Calculated properties

Calculations on CaC<sub>6</sub> (space group P6<sub>3</sub>/mmc, hexagonal) with DFT-r2SCAN yield an electric field gradient (EFG) V<sub>zz</sub> at calcium nuclei of -3.85 ×10²¹ V/m², a Ca quadrupolar asymmetry parameter η<sub>Q</sub> of 0.00, an absolute value of eQV_zz/h at the calcium nucleus of 3.80 MHz, a max. NQR freq. (Ca) of 0.814 MHz, an electric field gradient (EFG) V<sub>zz</sub> at carbon nuclei of 0.36 ×10²¹ V/m² and a C quadrupolar asymmetry parameter η<sub>Q</sub> of 0.16. Calculations on CaNiF5 (space group C2/c) with r2SCAN+U shifted to the HSE06 gap yield an energy at which direct absorption first reaches 1 per micrometre of 3.65 eV, a computed absorption onset energy minus bandgap of 0.20 eV, an energy at which direct absorption first reaches 10 per micrometre of 4.98 eV, an absorption coefficient at 589 nm from direct transitions of 0.00 per μm and a η<sub>max</sub> of an ideal 0.5 μm thick solar cell (direct transitions only) of 0.6 %. Calculations on CuZn<sub>6</sub>Ga<sub>2</sub> (space group Immm, orthorhombic) with DFT-r2SCAN yield a Bader volume averaged over Cu sites of 14.9 Å^3, a Bader volume averaged over Zn sites of 16.2 Å^3 and a Bader volume averaged over Ga sites of 18.4 Å^3. Calculations on RbLi2InBr6 (space group R-3) with r2SCAN+rVV10 yield a computed energy band gap of 3.5 eV. With r2SCAN+rVV10, we obtain for Na<sub>2</sub>AuBi (space group Cmcm, orthorhombic) an energy above the convex hull of 0.0 meV atom⁻¹, an E<sub>coh</sub> of 2.57 eV/atom, a ρ<sub>calc</sub> of 7.21 g/cc and a heat of formation with spin-orbit effects included of -0.396 eV/atom. With r2SCAN+rVV10, we obtain for CsInO (space group Cmce) a d<sub>NN</sub>(In–O) of 2.13 Å and a d<sub>NN</sub>(Cs–O) of 2.99 Å. With DFT-r2SCAN, we obtain for Sc<sub>12</sub>Co<sub>6</sub>In (space group Im-3, cubic) a density of states at the Fermi level of 0.67 per eV per atom. With r2SCAN+rVV10, we obtain for Ni<sub>5</sub>Ga<sub>2</sub>Te<sub>4</sub> (space group P-3m1, trigonal) a Ni 3d orbital occupancy per atom of 8.9, a centre of gravity of the occupied Ni 3d states with respect to the Fermi energy of -2.08 eV, a Ga 4s orbital occupancy per atom of 1.4, a centre of gravity of the occupied Ga 4s states with respect to the Fermi energy of -6.35 eV, a Ga 4p orbital occupancy per atom of 2.2 and a Te 5s orbital occupancy per atom of 1.8.